[HISS] oxygen vacancy near the interface of nitridation-treated SiO2 on the polar surfaces of 4H-SiC, 0.6 Å into the amorphous SiO2 from interface 2, the C face, (000-1), of 4H-SiC against nitrided SiO2, total charge 0, reaction: Si-C + H2O → Si-OH + H-C (remark: one path at one site in one model; an end point may not be fully relaxed; may include a change elsewhere in the stack; the path dips below its start; not checked against measurements): energy of the reaction-path starting point relative to the neutral site and H2O at infinite separation = 0.64 eV
[HSE06+D3(BJ)] O vacancy near the interface of amorphous SiO2 on monolayer MoS2, 4.5 Å into the amorphous SiO2 from interface 1, total charge 0, reaction: Si-Si + H2O → Si-OH + H-Si (remark: one path at one site in one model; may include a change elsewhere in the stack; the reactants have a lower arrangement; not checked against measurements): energy of the reaction-path starting point relative to the neutral site and H2O at infinite separation = -0.60 eV
[HISS] near-interface Si-O bond in HfO2/SiO2 on Si(110), 1.0 Å into the amorphous SiO2 from interface 1, the upper (110) face of Si against SiO2, total charge 0, reaction: among the atoms of Si-O + H2O, a step that breaks O-H and forms O-H, O-Hf and Si-O (remark: one path at one site in one model; an end point may not be fully relaxed; may include a change elsewhere in the stack; not checked against measurements): energy of the reaction-path starting point relative to the neutral site and H2O at infinite separation = 0.34 eV, EFS relative to neutral site + H2O(g) = 0.68 eV